First-principles data

r2SCAN+rVV10 run on C11H11ClFeSi [Cc] finished: electron mass (at 14° from [101]) = 3.9 m_e, electron mass (at 16° from [10−1]) = 12 m_e, electron mass (along b) = 47 m_e
DFT (r2SCAN) run on Sc3ZnC4 [Immm] finished: bulk modulus = 159 GPa